Simulation summary

With r²SCAN, we obtain for monoclinic FeIr (C2/m) a Fe–Ir nearest-neighbor distance of 2.61 Å.

With HSE, we obtain for cubic Cd2Sb2O7 (cadmium pyroantimonate) (Fd-3m) a calculated band gap of 2.25 eV.